pristine W(110), Al atom (bonded to 3 Cl, and to 3 W of the surface) of intact adsorbed AlCl3, coverage 0.88 per nm² by RPBE ΔSCF on r2SCAN+rVV10 geometries (remark: not checked against measurements; at best metastable, as a reacted form is lower) -> core-level Al 2p3/2 binding-energy shift (relative to Al bonded to 3 Cl in gaseous AlCl3, after adding the adsorbate-free surface's work function) -3.94 eV
cubic diamond (carbon), pair made of a N substitutional and a S substitutional, in its lowest form at each charge by DD-r2SCAN -> relaxation volume (charge +1, Fermi level at the valence band top) 9.3 Å³, relaxation volume (charge +1, Fermi level at the conduction band bottom) 10.2 Å³, slope of the formation energy with tensile biaxial strain in the (001) plane (charge +1, Fermi level at the valence band top) -486 meV/%, slope of the formation energy with tensile strain under uniaxial stress along [110] (charge +1, Fermi level at the valence band top, minimum over orientations) -351 meV/%, slope of the formation energy with tensile strain under uniaxial stress along [110] (charge +1, Fermi level at the valence band top, maximum over orientations) -131 meV/%
otherwise clean Ge(001)-2×1, reaction Si2H5* → SiH2* + SiH3* (decomposition of an adsorbed fragment; the group's SiH3 moves to a surface Ge atom that is three or more bonds from its site, and its Si atom bonds to a surface Ge atom that is two bonds from its site) at the two atoms of one dimer (Ge-Si2H5 and Ge-H), 2.56 nm² cell by transition-state theory on HSE06-D3(BJ)//r2SCAN+rVV10 (remark: r2SCAN+rVV10 missed its lab check on barriers; a higher saddle may lie on the way; a lower path may exist; a state with two lone dangling bonds may have a lower, spin-polarized form; other bonds change too; the reference surface relaxed to a lower form) -> log10 of the rate constant of crossing the barrier in s⁻¹ (300 °C) -8.0, log10 of the rate constant of crossing the barrier in s⁻¹ (400 °C) -5.0, log10 of the rate constant of crossing the barrier in s⁻¹ (500 °C) -2.7
monolayer F-terminated Si(111) (one F per top Si atom) after uptake of a further 6.9 F atoms per nm², reaction HF(g) → F(surface) + 1/2 H2(g), 1.15 nm² cell by RPBE//r2SCAN+rVV10 (remark: r2SCAN+rVV10 missed its lab check on metals; a rebuilt layer, which a real surface needn't reach) -> mean reaction energy (from zero up to this coverage) -0.73 eV
silylation channel of the gas-phase ReCl$_{5}$ + Si$_{2}$H$_{6}$ reaction leading to Re(SiH$_{3}$)Cl$_{4}$ + SiH$_{3}$Cl by ωB97X-D3(BJ) -> Re-Si distance (new bond in the first product) 2.48 Å, Re-Si Mayer bond order (new bond in the first product) 0.94, Hirshfeld charge on the Re in the first product 0.35 e, Si-Cl distance (new bond in the second product) 2.05 Å, Si-Cl Mayer bond order (new bond in the second product) 1.13, Hirshfeld charge on the Si in the second product 0.34 e
zirconium nitride (ZrN) [Fm$\bar{3}$m, No. 225], Os substitutional on N, rich limits set by the pure elements or spontaneous vacancies, ignoring other compounds by RPBE on r2SCAN geometries (remark: not checked against measurements) -> solution energy (Zr-rich, Os from bulk Os) 4.60 eV, solution energy (N-rich, Os from bulk Os) 6.57 eV
single interstitial Mo atom in a-Y$_{2}$O$_{3}$, charge +1, Fermi level at mid-gap, mean over cells' lowest sites by r2SCAN+rVV10 on r2SCAN geometries (remark: not checked against measurements; a learned potential made the glass; the glass settled further in some cells) -> solution energy (against bulk Mo) 1.99 eV, solution energy (against a free Mo atom) -4.00 eV
O_i near the a-HfO$_{2}$/a-In$_{2}$O$_{3}$ interface, 6.8 Å into the amorphous In2O3 from interface 1, bonded to 1 In + 2 O at charge +2, bonded to 4 In at charge -2 by HSE06 (remark: one site in one model; a metastable level; the glass itself may hold the carrier; includes a wider rearrangement of the stack; the defect moves or rebonds away from this site; not converged with the cell's size; its depth differs with its charge; this method missed its lab check; includes rebonding) -> vertical level above valence band of amorphous In2O3 (charge -1 to -2) 3.04 eV, relaxation energy after the vertical transition (charge -1 to -2) 1.62 eV, vertical level above valence band of amorphous In2O3 (charge -2 to -1) 0.34 eV, relaxation energy after the vertical transition (charge -2 to -1) 1.07 eV, mass-weighted displacement ΔQ between the charge states (-1/-2) 6.9 amu^½ Å
OH-terminated α-cristobalite SiO$_{2}$(101) with 4.9 single Si-OH groups per nm², band of the bend of OH bonded to Si (the lower in wavenumber of 2 such; one mode per cell) at the reacting site after the step O-Ru(C5H5)* + H2O + H2O → O-Ru(OH)* + CpH + H2O (earlier: RuCp2 binds at O-H and loses Cp as CpH), 1.6 nm² cell by PBEsol (remark: such values missed their lab check in r2SCAN+rVV10; the product may have lower forms) -> harmonic wavenumber 950 cm-1
fluorine incorporated in place of oxygen in an amorphous In-Ga-O network (In-to-Ga ratio of 3 to 1), at an O site originally bonded to Ga at 1.89 Å, Ga at 1.98 Å, In at 2.15 Å, In at 2.45 Å by HSE06 (relaxed in HSE06) (remark: a learned potential made the glass; not checked against measurements; one site in one model; includes a lasting rearrangement of the glass) -> Fermi level, counted upwards from the conduction band minimum, at which the ion takes two electrons and parts into a neutral O vacancy and a distant ion (charge +1) 1.09 eV
single interstitial Y atom in a-Ir$_{45}$Ta$_{55}$, relaxed from the largest voids, mean over sites by PBEsol on r2SCAN geometries (remark: not checked against measurements; a learned potential made the glass) -> solution energy (against bulk Y) 0.81 eV, solution energy at the easiest hop's saddle (against bulk Y) 3.85 eV
polar orthorhombic (Pca21) ZrO2 with Y on 6.25% of the cation sites and Cl on 3.12% of the anion sites, stress-free, one quasi-random Zr30Y2O62Cl2 cell, single domain, axis 1 the long one and 3 along the polarization as counted from fluorite by r2SCAN (remark: not checked against measurements) -> elastic constant C44 78 GPa, elastic constant C55 77 GPa, elastic constant C66 109 GPa
the transition state of the gas-phase ligand exchange MoO2F2 + SiH(CH3)3 → MoH(O)2F + SiF(CH3)3, singlet path by ωB97X-D3(BJ) -> magnitude of the imaginary frequency 174 cm-1, Mo-Si distance (additional bond between the two reactants) 3.05 Å, Mo-Si Mayer bond order (additional bond between the two reactants) 0.19, total Hirshfeld charge on the first reactant's atoms -0.15 e
HfO$_{2}$/SiO$_{2}$/(001) Si heterostructure, O atom (bonded to 3 Hf at 2.04 to 2.10 Å; 2.5 Å from the defect's centre; 3.3 Å into the amorphous HfO2 from the SiO2/HfO2 interface nearest the channel's upper face) at an O vacancy (charge 0; 1.1 Å into the amorphous HfO2 from the SiO2/HfO2 interface nearest the channel's upper face) in a stack by r2SCAN ΔSCF on HSE06 geometries (remark: atoms' shifts narrowly missed their lab check; one small model of the interface; a final state kept from drawing electrons into an empty level; includes this model's interface dipole) -> core-level O 1s binding-energy shift (relative to the mean line inside the amorphous SiO2 on the channel's upper face without the defect) -1.61 eV
intermetallic Mo$_{3}$Al [Pm$\bar{3}$n, No. 223], freestanding (100) thin film (t = 1.18 nm), 9 atomic layers, both faces Al/Mo-terminated, 300 K, current along the more conductive in-plane <100> axis by PBEsol on rescaled r2SCAN geometries (remark: not checked against measurements) -> ballistic conductance per width 12.4 G₀/nm, ballistic conductance per cross-sectional area 0.820 ×10¹⁵ S/m², ratio to the bulk's ballistic conductance per area 1.47, ratio to the bulk's conductivity (at the same constant relaxation time) 1.33
single interstitial Y atom in a-Pd$_{80}$Si$_{20}$, relaxed from the largest voids, mean over sites by PBEsol on r2SCAN geometries (remark: the same calculation in r2SCAN missed its lab check; a learned potential made the glass; single hops understate the barrier to diffusion) -> barrier of the easiest single hop 1.03 eV
H_i in a-In-Hf-O (In:Hf = 5:1), charge +1, as a hydroxyl whose O is bonded to Hf at 2.18 Å, In at 2.21 Å, In at 2.34 Å, with the next O 1.54 Å from H by r2SCAN (remark: a learned potential made the glass; this method's wavenumbers just missed their lab check) -> harmonic O-H stretch wavenumber 2762 cm-1, O-H bond length 1.014 Å, Bader charge of H 0.60 e
an extra Zn atom in hydrogenated amorphous silicon, with 10% H, mean over cells' lowest sites by r2SCAN+rVV10 on r2SCAN geometries (remark: not checked against measurements; a learned potential made the glass; charge or spin leaves the guest in some cells; a charge between them is left out, as it didn't stay on the guest) -> transition level above valence band (+2/0) 0.13 eV
gallium aluminum phosphide GaAl$_{3}$P$_{4}$ [P$\bar{4}$3m, No. 215], interstitial W, an ordered alloy by HSE06 -> distance from the W atom to its nearest neighbour, Ga (charge +3) 2.62 Å, distance from the W atom to its nearest neighbour, Ga (charge +2) 2.54 Å, distance from the W atom to its nearest neighbour, Ga (charge +1) 2.54 Å, distance from the W atom to its nearest neighbour, Ga (charge 0) 2.50 Å
a-In–Ga–Zn–O with cation ratio In:Ga:Zn = 3:1:1, O atom (neighbours Ga at 1.88 Å (which has 4 O), In at 2.16 Å (5 O), In at 2.19 Å (3 O), In at 2.40 Å (6 O); 2.51 Å from the defect) at an O vacancy holding two H (charge 0; as two H on metals; the missing O was bonded to 2 In and 1 Ga; nearest metals In at 1.8 Å, Ga at 2.0 Å, In at 2.9 Å, Zn at 3.1 Å and In at 3.3 Å) by r2SCAN ΔSCF (remark: not checked against measurements; a learned potential made the glass; includes a lasting rearrangement of the glass) -> core-level O 1s binding-energy shift (relative to its element's mean in the defect-free film) 0.76 eV
zinc-blende gallium arsenide [F$\bar{4}$3m, No. 216], W substitutional on Ga, charge +1, spin 1, about Td symmetry, nucleus: Ga with 4 As at 2.45 to 2.46 Å, 8.01 Å from the atom with the most spin, mean of 12 alike by PBEsol on HSE06 geometries (remark: the isotropic part lacks core polarization) -> isotropic ⁶⁹Ga hyperfine coupling a 3.05 MHz, axial ⁶⁹Ga hyperfine coupling b (A∥ = a + 2b) 0.23 MHz
C vacancy with added 2 H near the interface of nitrided SiO2 on the polar faces of 4H-SiC, 3.8 Å into the 4H-SiC from interface 1, the Si face, (0001), of 4H-SiC against nitrided SiO2 by HSE06 (remark: one site in one model; this method missed its lab check) -> isotropic Si-29 hyperfine coupling of the atom with the most spin (charge state -1) -355.4 MHz
non-crystalline Ga-Zn oxide of metal composition Ga:Zn = 5:1, O atom (neighbours Ga at 1.84 Å (which has 4 O), Zn at 2.04 Å (3 O), Zn at 2.06 Å (4 O), Zn at 2.10 Å (5 O); 2.65 Å from the defect) at an O vacancy (charge 0; the missing O was bonded to 1 Ga and 2 Zn; nearest metals Ga at 1.5 Å, Zn at 1.6 Å, Zn at 2.5 Å, Ga at 3.2 Å and Ga at 3.5 Å) by LAK on r2SCAN geometries (remark: such values missed their lab check; a learned potential made the glass) -> quadrupole coupling C_Q of ¹⁷O -4.22 MHz, field-gradient asymmetry η 0.09
an O vacancy with added H near the interface of amorphous ZrO2 on amorphous Al2O3, 0.1 Å into the amorphous Al2O3 from interface 1 by r2SCAN (remark: one site in one model; the passivant doesn't stay bonded at the defect; includes a wider rearrangement of the stack; its depth differs with its charge; the same calculation in HSE06 missed its lab check) -> transition level above valence band of amorphous ZrO2 (+3/+1) 2.55 eV